Calculated properties

With transition-state theory on optB88-vdW//r²SCAN+rVV10, we obtain for the reaction Ru(EtCp)(dmpd) → Ru(EtCp)* + dmpd* (Ru(EtCp)(dmpd) = (2,4-dimethylpentadienyl)(ethylcyclopentadienyl)ruthenium) at a full inhibitor layer of butanal (bound by butanal → C4H7O* + ½ H2; 5.6 per nm²), less one molecule per cell, on pristine TiN(100) (1.78 nm² slab cell, gas phase at 10 Pa) (remark: not checked against measurements; from a constrained structure, not a true saddle; the final products' energy is unknown; with estimated vibrations) a log10 of the net rate per site in s⁻¹, ignoring competing reactions (150 °C) of -57.7, a log10 of the net rate per site in s⁻¹, ignoring competing reactions (250 °C) of -47.0 and a log10 of the net rate per site in s⁻¹, ignoring competing reactions (350 °C) of -39.6.

Calculations on the reaction MoOCl4 → MoCl4* + O* on disordered RuO2 layer on Ru(0001), with 3.8 OH per nm² (a model of ruthenium's native oxide) (1.57 nm² cell) with optB88-vdW//r²SCAN+rVV10 (remark: not checked against measurements; its electronic state is in doubt; one patch of a glass that a learned potential made; the product is barely a minimum; the reference surface relaxed to a lower form; the surface rearranged as it relaxed) yield a reaction energy (from the separated reactants to the adsorbed products) of -1.25 eV.

With r²SCAN+rVV10, we obtain for the etch step (*C)3SiF + HF(g) → (*C)2SiF2 + *CH (HF breaking the Si-C back bond) on fluorine-terminated 4H-SiC(0001) with one Si-F bond per top-layer Si atom (simulation cell of 0.98 nm²) (remark: this method missed its lab check on barriers; on the hexagonally stacked one of this polytype's two terraces) an activation barrier (from the adsorbed state) of 2.53 eV, a transition-state energy (relative to the separated reactants) of 2.43 eV and a reverse barrier of 1.35 eV.

Calculations on splitting of Si2Cl6(ads) into 2 SiCl3(ads) fragments over Si-terminated tetragonal MoSi2 (112) with harmonic transition-state theory on RPBE//rev-vdW-DF2 (remark: the path may rise further; only an estimate, as no saddle converged) yield a log10 of the backward rate constant in s⁻¹ (300 °C, per site at unit coverages) of -10.6 and a log10 of the reaction probability per collision from the gas (300 °C) of -17.1.

Calculations on gaseous LuF2 (name: lutetium difluoride) with binary-encounter-Bethe (BEB) theory on Hartree-Fock orbitals with an ωB97M-V threshold (remark: not checked against measurements; Hartree-Fock's electronic state may differ from DFT's) yield an electron-impact ionization rate coefficient (Maxwellian electrons, kT = 2 eV) of 6.1e-16 m³/s, an electron-impact ionization rate coefficient (Maxwellian electrons, kT = 3 eV) of 2.7e-15 m³/s, an electron-impact ionization rate coefficient (Maxwellian electrons, kT = 5 eV) of 1.1e-14 m³/s and an electron-impact ionization rate coefficient (Maxwellian electrons, kT = 10 eV) of 4.2e-14 m³/s.

Calculations on Lu-doped wurtzite Al0.67Sc0.33N with Lu on 8.33% of cation sites (stress-free, Al28Sc16Lu4N48 SQS supercell, one configuration) with r²SCAN+rVV10 yield a density of 4.126 g/cm³, an effective polar phonon frequency (perpendicular to c) of 593 cm-1 and an effective polar phonon frequency (along c) of 468 cm-1.

With rev-vdW-DF2//r²SCAN+rVV10, we obtain for ZrCl4 on an a-Al2O3 surface with an OH density of 7.2 nm⁻² (molecularly adsorbed at 0.90 per nm²) (remark: not checked against measurements; one small patch, and a learned potential made the glass; the surface is metastable, as it has a lower form; a bond of the surface opens) an adsorption energy (negative if bound) of -2.18 eV.

With rev-vdW-DF2, we obtain for the reaction Ru(dmbd)* → Ru(CH3C(CH)C(CH2)CH3)* + H* on Ru(0001) (dmbd: 2,3-dimethylbutadiene) a C-H distance in the transition state (breaking bond) of 1.65 Å, a magnitude of the transition state's imaginary frequency (rigid slab) of 858 cm-1, a net Bader charge on the adsorbate in the transition state of -0.31 e and a zero-point correction to the forward barrier of -0.22 eV.

With PBEsol, we obtain for interstitial Fe in monoclinic HfO2 in P21/c (in the lowest form on its migration path) (remark: the supercell may bias an open shell's anisotropy; not checked against measurements) a lowest principal value of the elastic dipole (positive if it expands the crystal) (charge 0) of 1.2 eV, a middle principal value of the elastic dipole (positive if it expands the crystal) (charge 0) of 6.3 eV and a highest principal value of the elastic dipole (positive if it expands the crystal) (charge 0) of 13.1 eV.

Calculations on an In atom (bonded to 5 O at 2.06 to 2.23 Å) in amorphous InGaZnO4 of low density (5.53 g/cm³) (defect-free, quenched sample 2) with LAK on r²SCAN geometries (remark: such values missed their lab check, which had only other elements; a learned potential made the glass) yield a quadrupole coupling C_Q of ¹¹⁵In of 293 MHz.

Calculations on NbS in P-6m2 ((11-20)-oriented single crystal, current in the (11-20) plane at 90° to [0001], completely diffuse boundary scattering at the surfaces) with r²SCAN + a Boltzmann size-effect model (remark: not checked against measurements; its bulk resistivity comes from a calculation that missed its lab check) yield a thin-film resistivity at 295 K (5 nm thick) of 31.9 μΩ cm, a thin-film resistivity at 295 K (10 nm thick) of 27.3 μΩ cm and a thin-film resistivity at 295 K (20 nm thick) of 25.1 μΩ cm.

With RPBE//rev-vdW-DF2, we obtain for cyclo[CH(O)CHCHCHCH]* → cyclo[CCH(O)CHCHCH]* + H* on Rh(211) an activation barrier from the adsorbed reactant of 1.26 eV.

Calculations on the Cu adatom on CuAl(110) (C2/m, Al termination) (most stable ideal bulk termination, β = 125° cell setting) with PBEsol (remark: the same calculation in r2SCAN missed its lab check on pure metals' adatoms; its lowest form is Cu on Al's site plus Al adatom; a lower path may exist; this ideal face wouldn't be stable in equilibrium) yield a migration barrier (across [1-10]) of 0.78 eV, an activation energy of diffusion, formation plus migration (across [1-10], stoichiometric crystal at 300 °C) of 1.00 eV and a migration barrier counted from the lowest metastable state on its path (across [1-10]) of 0.57 eV.

With PBEsol, we obtain for diffusion of the pair of substitutional S and a vacancy on Rh sites along the Σ3 (111)[1-10] symmetric tilt grain boundary in CsCl-type RhAl (remark: not checked against measurements; a path might leave an antisite behind) a migration barrier (along [1-10]) of 1.80 eV, a migration barrier (along [11-2]) of 1.80 eV, a migration barrier in the easiest direction minus the bulk's of -1.62 eV and a migration barrier in the easiest direction minus the bulk's, plus the segregation energy of -3.69 eV.

With r2SCAN, we obtain for the substitutional Ru-P pair (both on Cu sites) in Cu in Fm-3m (separated by 4.43 Å, their lattice sites by 4.37 Å, 2 host atoms adjacent to both, 108-site supercell) a shortest P-Cu distance of 2.50 Å and a displacement of P off the lattice site of 0.04 Å.

Calculations on gas-phase Al(O)H fragmenting into AlO and atomic hydrogen with PBE0-D3(BJ)//ωB97X-D3(BJ) (remark: not checked against measurements) yield a bond dissociation energy at 0 K of 2.92 eV.